MnSn2 (I4/mcm) was studied in r²SCAN, where its ρ equals 7.68 g/cm³, its atomisation energy per atom equals 3.23 eV/atom and its DOS at EF equals 0.36 per eV per atom. Within r²SCAN+rVV10, Ba2PBr (R-3m) is found to have an atomic volume of 36.8 A^3/atom. Within LAK, CaBe2P2 (P-3m1) is found to have a ρ of 2.47 g/cm³ and an energy relative to competing phases of -115 meV/atom. BaNi8As4 (I4/m) was studied in r²SCAN, where its bulk modulus K equals 129 GPa. Within r²SCAN, a (001)-oriented surface of SrY2F8 (C2/m) is found to have a surface energy γ of 0.59 J m-2. Within r²SCAN, D019 Ti3In is found to have an atomic volume of 18.0 A^3/atom. BaN2 (C2/c) was studied in r²SCAN, where its bulk modulus K equals 56 GPa. The (110) surface of PbSnTe2 (P4/mmm) was studied in r²SCAN+rVV10, where its ionization potential (IP) equals 4.16 eV.